Calculated properties

- Ta4GaTe3SeS4 [R3m]: DFT (PBEsol) (remark: doubtful: the cell and its end members may not have kept one structure) alloy formation enthalpy from the F$\bar{4}$3m parent compounds Ta$_{4}$GaTe$_{4}$S$_{4}$ and Ta$_{4}$GaSe$_{4}$S$_{4}$ 7.146 meV per atom